DFT results

We ran r2SCAN on N on the C site (next to 3 Nb and 1 Si) in NbSiC2 [#156] (N doping level: 25%) and found that its electronic density of states near the Fermi level (within about 0.4 eV) is 0.348 states/eV per atom.

We ran WC on Co on the Pd site in cubic Laves phase Pd2Sr (substituted fraction x = 1/16) and found that its electronic density of states near the Fermi level (within about 0.4 eV) is 0.569 states/eV per atom.

When a neutral native N interstitial in MgGeNSb [#156] (simulation box of 36 atoms) is calculated with PBEsol, the electronic density of states near the Fermi level (within about 0.4 eV) is 0.109 states/eV per atom.

We ran r2SCAN on a neutral Cu interstitial in CaCu5-type LaCu5 [P6/mmm] (36-atom cell) and found that its electronic density of states near the Fermi level (within about 0.4 eV) is 0.526 states/eV per atom.

We ran r2SCAN on P on the N site (site 1 of 2) in Hf4CN3 [#166] (substituted fraction x = 1/12) and found that its electronic density of states near the Fermi level (within about 0.4 eV) is 0.232 states/eV per atom.

We ran PBE on ordered W0.5Mo0.5 [#123] (biaxially strained by +0.75% in the (001) plane) and found that its electronic density of states near the Fermi level (within about 0.4 eV) is 0.546 states/eV per atom.

When Cu2SrAs2 [#139] is calculated with MS2, the electronic density of states near the Fermi level (within about 0.4 eV) is 0.350 states/eV per atom.

We ran PBEsol on NiCoMoSi3 [#160] (remark: doubtful: the average over energy may be far from the value at the Fermi level itself, and can even change the other way) and found that its electronic density of states near the Fermi level (within about 0.4 eV) is 0.526 states/eV per atom.

When Co3NiSi8 [P-1] is calculated with r2SCAN, the electronic density of states near the Fermi level (within about 0.4 eV) is 0.246 states/eV per atom.

We ran PBE on Pb2Ag5O6 [#162] and found that its electronic density of states near the Fermi level (within about 0.4 eV) is 0.115 states/eV per atom.

When S on the N site (next to 3 Hf, 1 Ti and 2 Zr) in ordered Hf0.5Zr0.25Ti0.25N [#2] (substituted fraction x = 1/16) is calculated with AM05, the electronic density of states near the Fermi level (within about 0.4 eV) is 0.369 states/eV per atom.

When Cu on the Pd site in BiPd4Ba2As3 [#107] (Cu doping level: 12.5%) is calculated with WC, the electronic density of states near the Fermi level (within about 0.4 eV) is 0.421 states/eV per atom.